First-principles data

Within DFT (PBEsol), trigonal Hf6IrSb2 [#157] is found to have a density of states N(E) averaged over approximately EF ± 0.4 eV of 0.624 states/eV per atom. orthorhombic Ta5Al3 [#69] was studied in hybrid DFT (HSE06), where its density of states N(E) averaged over approximately EF ± 0.4 eV equals 0.385 states/eV per atom. Within DFT (r2SCAN), tetragonal ZrIn2Ga [#123] is found to have a density of states N(E) averaged over approximately EF ± 0.4 eV of 0.406 states/eV per atom. Within DFT-LDA, monoclinic Ga3B15P16O2 [#8] (middle pair) is found to have a density of states N(E) averaged over approximately EF ± 0.4 eV of 0.023 states/eV per atom. Within DFT (PBEsol), a neutral Al vacancy in Ag5Al4 [I4/mmm] (27-atom cell) is found to have a density of states N(E) averaged over approximately EF ± 0.4 eV of 0.319 states/eV per atom. Al substituting for Zn in Sr5Mg4Zn [P4/mmm] (1 in 4) was studied in r²SCAN+SOC, where its density of states N(E) averaged over approximately EF ± 0.4 eV equals 0.805 states/eV per atom. Within DFT (PBEsol), a neutral zinc-on-vanadium antisite in tetragonal VZn2Ga [#123] (32-atom cell) is found to have a density of states N(E) averaged over approximately EF ± 0.4 eV of 0.443 states/eV per atom. Hg substituting for In in Pd2ZnIn [P4/mmm] (1 in 8) was studied in DFT (r2SCAN), where its density of states N(E) averaged over approximately EF ± 0.4 eV equals 0.360 states/eV per atom. Within TASK, a niobium-for-palladium substitution in cubic PdSe2 (1 in 8) is found to have a density of states N(E) averaged over approximately EF ± 0.4 eV of 0.572 states/eV per atom. Within N12, monoclinic Mg2Co3O8 [#12] is found to have a density of states N(E) averaged over approximately EF ± 0.4 eV of 0.521 states/eV per atom, an electron spin polarization in an energy window around EF of -65.33 % and a largest atomic spin magnetic moment of 0.603 μB. A tin-for-antimony substitution in orthorhombic HfNb2Sb [#63] (5.56% Sn) was studied in DFT (r2SCAN), where its density of states N(E) averaged over approximately EF ± 0.4 eV equals 0.669 states/eV per atom. tetragonal Ti8Ta4CoNi3 [#139] was studied in DFT (r2SCAN), where its density of states N(E) averaged over approximately EF ± 0.4 eV equals 0.945 states/eV per atom and its ΔE_mix vs. P4/mmm Ti2TaNi and P4/mmm Ti2TaCo equals 3.208 meV/atom.